H2 adsorbed on 4H-SiC(0001), with one OH on each top Si atom (coverage 1.02 per nm², intact) was studied in ωB97M-V//r2SCAN+rVV10 (remark: not checked against measurements; an idealized termination), where its adsorption energy (negative if bound) equals -0.06 eV.
Within RPBE-D3//r2SCAN+rVV10, 1,5-cyclooctadiene adsorbed on α-cristobalite SiO2(101) with 4.9 single silanols per nm² (coverage 0.61 per nm², intact) (remark: the same calculation in r2SCAN+rVV10 missed its lab check) is found to have an adsorption energy (negative if bound) of -0.70 eV.